DFT results

| Formula | Symmetry | Functional | Result |
|---|---|---|---|
| Se6Sn5 | C2/m | r²SCAN+rVV10 | rms displacement at 298 K (Sn, a) 0.132 Å; rms displacement at 298 K (Sn, b) 0.128 Å; rms displacement at 298 K (Sn, c) 0.139 Å; rms displacement at 298 K (Se, a) 0.133 Å; rms displacement at 298 K (Se, b) 0.129 Å; rms displacement at 298 K (Se, c) 0.137 Å |
| CrNbO6Sr2 | C2/m | r²SCAN+U | rms displacement at 298 K (Nb, a) 0.052 Å; rms displacement at 298 K (Nb, b) 0.053 Å; rms displacement at 298 K (Nb, c) 0.052 Å; rms displacement at 298 K (O, a) 0.086 Å; rms displacement at 298 K (O, b) 0.092 Å; rms displacement at 298 K (O, c) 0.088 Å |
| AlCa3N3 | P21/c | r²SCAN | rms displacement at 298 K (N, a) 0.084 Å; rms displacement at 298 K (N, b) 0.084 Å; rms displacement at 298 K (N, c) 0.090 Å |
| enargite-type Cu3S4Sb | - | r²SCAN | rms displacement at 298 K (S, a) 0.102 Å; rms displacement at 298 K (S, b) 0.101 Å; rms displacement at 298 K (S, c) 0.096 Å |
| BiGdO4 | C2/c | r²SCAN | rms displacement at 298 K (Gd, a) 0.067 Å; rms displacement at 298 K (Gd, b) 0.066 Å; rms displacement at 298 K (Gd, c) 0.070 Å; rms displacement at 298 K (Bi, a) 0.062 Å; rms displacement at 298 K (Bi, b) 0.068 Å; rms displacement at 298 K (Bi, c) 0.056 Å |
| C2F3LiN4Pr2 | C2/c | r²SCAN | rms displacement at 298 K (C, a) 0.082 Å; rms displacement at 298 K (C, b) 0.089 Å; rms displacement at 298 K (C, c) 0.088 Å; rms displacement at 298 K (N, a) 0.092 Å; rms displacement at 298 K (N, b) 0.109 Å; rms displacement at 298 K (N, c) 0.107 Å |
| BiO6RuSr2 | P21/c | r²SCAN | rms displacement at 298 K (Sr, a) 0.097 Å; rms displacement at 298 K (Sr, b) 0.093 Å; rms displacement at 298 K (Sr, c) 0.097 Å; rms displacement at 298 K (Bi, a) 0.086 Å; rms displacement at 298 K (Bi, b) 0.083 Å; rms displacement at 298 K (Bi, c) 0.086 Å |
| InNOZn | Pmc21 | r²SCAN | rms displacement at 298 K (O, a) 0.081 Å; rms displacement at 298 K (O, b) 0.084 Å; rms displacement at 298 K (O, c) 0.082 Å; rms displacement at 298 K (N, a) 0.080 Å; rms displacement at 298 K (N, b) 0.086 Å; rms displacement at 298 K (N, c) 0.086 Å |
| B4CuO10Tm2 | P21/c | r²SCAN | rms displacement at 298 K (B, a) 0.058 Å; rms displacement at 298 K (B, b) 0.062 Å; rms displacement at 298 K (B, c) 0.058 Å; rms displacement at 298 K (O, a) 0.062 Å; rms displacement at 298 K (O, b) 0.069 Å; rms displacement at 298 K (O, c) 0.063 Å |
| Ca2NiTe4O10Cl2 | P-1 | r²SCAN+U | rms displacement at 298 K (O, a) 0.101 Å; rms displacement at 298 K (O, b) 0.111 Å; rms displacement at 298 K (O, c) 0.109 Å |
| AlTaO4 | I41/a | r²SCAN | rms displacement at 298 K (Al, c) 0.078 Å; rms displacement at 298 K (Al, perpendicular to c) 0.058 Å; rms displacement at 298 K (Ta, c) 0.049 Å; rms displacement at 298 K (Ta, perpendicular to c) 0.055 Å; rms displacement at 298 K (O, c) 0.069 Å; rms displacement at 298 K (O, perpendicular to c) 0.071 Å |
| LuNbO4 | P2/c | r²SCAN | rms displacement at 298 K (Lu, a) 0.062 Å; rms displacement at 298 K (Lu, b) 0.065 Å; rms displacement at 298 K (Lu, c) 0.063 Å; rms displacement at 298 K (Nb, a) 0.058 Å; rms displacement at 298 K (Nb, b) 0.062 Å; rms displacement at 298 K (Nb, c) 0.056 Å |